We ran PET-OMat-S+D3(BJ) (machine-learned potential) on HgMgTe2 (R3m) and found that its elastic stiffness constant C$_{44}$ is 10.15 GPa, its ν$_{VRH}$ is 0.363, its longitudinal wave velocity of the polycrystalline aggregate is 2.999 km s⁻¹, its transverse acoustic velocity v$_{T}$ in polycrystalline form is 1.391 km s⁻¹ and its elastic-constant Debye temperature T$_{D}$ is 143.9 K. When As2 In6 P1 Sb3 (P3m1, No. 156) is calculated with PET-OMat-S (machine-learned potential), the elastic stiffness constant C$_{44}$ is 18.62 GPa, the ν$_{VRH}$ is 0.296, the empirical Vickers hardness estimate is 3.007 GPa, the longitudinal wave velocity of the polycrystalline aggregate is 3.612 km s⁻¹, the transverse acoustic velocity v$_{T}$ in polycrystalline form is 1.945 km s⁻¹ and the elastic-constant Debye temperature T$_{D}$ is 202.7 K. We ran PET-MAD-S 1.6 (machine-learned potential) on Cd3 Pt2 Sn1 (R3m, No. 160) and found that its elastic stiffness constant C$_{44}$ is 16.87 GPa. We ran DFT (r2SCAN) on Li1 Pd2 Sn1 (Fm$\bar{3}$m, No. 225) and found that its elastic stiffness constant C$_{44}$ is 58.80 GPa and its ν$_{VRH}$ is 0.397. We ran MACE-MPA-0 (machine-learned potential) on C5 Ta3 Zr2 (R$\bar{3}$m, No. 166) and found that its elastic stiffness constant C$_{44}$ is 224.0 GPa, its ν$_{VRH}$ is 0.240, its longitudinal wave velocity of the polycrystalline aggregate is 7.413 km s⁻¹, its transverse acoustic velocity v$_{T}$ in polycrystalline form is 4.337 km s⁻¹ and its elastic-constant Debye temperature T$_{D}$ is 627.5 K. When Ir1 O3 V1 (R3c, No. 161) is calculated with SevenNet-0 (machine-learned potential) (remark: not the ground state), the elastic stiffness constant C$_{44}$ is 62.77 GPa, the ν$_{VRH}$ is 0.402, the longitudinal wave velocity of the polycrystalline aggregate is 5.501 km s⁻¹, the transverse acoustic velocity v$_{T}$ in polycrystalline form is 2.230 km s⁻¹ and the elastic-constant Debye temperature T$_{D}$ is 340.4 K. We ran PET-MAD-S 1.6+D3(BJ) (machine-learned potential) on C2 Si1 Zr1 (P6$_{3}$mc, No. 186) and found that its elastic stiffness constant C$_{44}$ is 55.37 GPa. Experimentally, SiC (phase not stated) has a hardness of 2500 kgf/mm², a longitudinal speed of sound of 11.82 km/s (ceramic, 293 K, sintered), a transverse speed of sound of 7.52 km/s (ceramic, 293 K, sintered) and a Debye temperature of 1200 K (298 K). Experimentally, SiC (α, P63mc) has a Poisson's ratio of 0.168. We ran PET-OMAD-S (machine-learned potential) on 2H-SiC (P63mc) and found that its elastic stiffness constant C$_{44}$ is 157.2 GPa, its ν$_{VRH}$ is 0.160, its empirical Vickers hardness estimate is 28.21 GPa, its longitudinal wave velocity of the polycrystalline aggregate is 11.98 km s⁻¹, its transverse acoustic velocity v$_{T}$ in polycrystalline form is 7.623 km s⁻¹ and its elastic-constant Debye temperature T$_{D}$ is 1145 K. We ran PET-MAD-S 1.6 (machine-learned potential) on YInN2 (P4/mmm) (on the lattice of YScN2) and found that its elastic stiffness constant C$_{44}$ is 109.0 GPa. We ran MACE-MPA-0 (machine-learned potential) on Fe1 Ru3 Si2 Zn2 (I4mm, No. 107) and found that its elastic stiffness constant C$_{44}$ is 92.18 GPa. We ran EAM (force field) on Co1 Fe2 Pt1 (P$\bar{6}$m2, No. 187) and found that its elastic stiffness constant C$_{44}$ is 49.21 GPa, its ν$_{VRH}$ is 0.398, its longitudinal wave velocity of the polycrystalline aggregate is 4.250 km s⁻¹, its transverse acoustic velocity v$_{T}$ in polycrystalline form is 1.750 km s⁻¹ and its elastic-constant Debye temperature T$_{D}$ is 258.6 K. We ran MACE-MPA-0 (machine-learned potential) on Sn2ZrHfO6 (R3m) and found that its elastic stiffness constant C$_{44}$ is 36.49 GPa.